Computed values

According to optB88-vdW//rev-vdW-DF2, the reaction cyclo[C(CHCH2)CCHCHCH]* → cyclo[C(CH)CCHCHCH]* + CH2* on Si-terminated IrSi(011) (axes b < a < c) (remark: the same calculation in rev-vdW-DF2 missed its lab check) has an intrinsic activation energy of the surface step, from the adsorbed reactant of 1.35 eV.
According to optB88-vdW//rev-vdW-DF2, the surface reaction TaNF2(ads) → TaF2(ads) + N(ads) on ε-TaN(10-11) with N termination (remark: the same calculation in rev-vdW-DF2 missed its lab check; the saddle has no imaginary mode on a rigid slab) has an intrinsic activation energy of the surface step, from the adsorbed reactant of 1.38 eV.
According to rev-vdW-DF2, the Al(C2H5)Br* → Al(C2H5)* + Br* step on the Al-terminated γ-TiAl(110) slab (remark: this method missed its lab check) has an intrinsic activation energy of the surface step, from the adsorbed reactant of 0.09 eV.
According to r2SCAN+rVV10//rev-vdW-DF2, the reaction Ru(EtCp)2* → Ru(cyclo[C(CHCH3)CHCHCHCH])(EtCp)* + H* on Ru(0001) precovered with 0.6 (EtCp) per nm² (1.59 nm² of surface per periodic cell) (remark: the same calculation in rev-vdW-DF2 missed its lab check on clean surfaces' barriers) has an intrinsic activation energy of the surface step, from the adsorbed reactant of 0.44 eV and a TS energy shift, covered minus clean surface, gas-referenced of 0.32 eV.
According to r2SCAN+rVV10//rev-vdW-DF2, RhO2(ads) → RhO(ads) + O(ads) on the Rh(211) surface (remark: the same calculation in rev-vdW-DF2 missed its lab check; the slab's lower magnetic state isn't used) has an intrinsic activation energy of the surface step, from the adsorbed reactant of 0.30 eV.
At the RPBE//rev-vdW-DF2 level, CHCHCCHO(ads) → CHCHCCH(ads) + O(ads) on the Cu(111) surface shows an intrinsic activation energy of the surface step, from the adsorbed reactant of 2.10 eV.
At the optB88-vdW//rev-vdW-DF2 level, the reaction CHCHC(CHC)CHCH* → CHCHC(CHC)CHC* + H* on Ni(111) (remark: the same calculation in rev-vdW-DF2 missed its lab check) shows an intrinsic activation energy of the surface step, from the adsorbed reactant of 0.62 eV.
At the rev-vdW-DF2 level, the reaction Hf(N(CH3)2)2N* → Hf(N(CH3)2)N* + N(CH3)2* on Hf/N-terminated HfN(100) (remark: this method missed its lab check; the saddle has no imaginary mode on a rigid slab; the program warned about an electronic state) shows an intrinsic activation energy of the surface step, from the adsorbed reactant of 1.40 eV.